crystal & space group & functional & bulk modulus [GPa] \\
\hline
Bi3 Cd1 Cs1 Mg3 & Pmm2 & r2SCAN+rVV10 & 25 \\
Br2 Ho1 O2 Sc1 & Amm2 & r2SCAN+rVV10 & 43 \\